DFT-r2SCAN gives Ti5Co4Ag in P4/mmm (+1% uniaxial strain along [110]) a density of states within about 0.2 eV of the Fermi level of 0.624 states/eV per atom, a spin polarisation near the Fermi level of 56.18 % and a largest spin moment on one atom of 1.247 μB.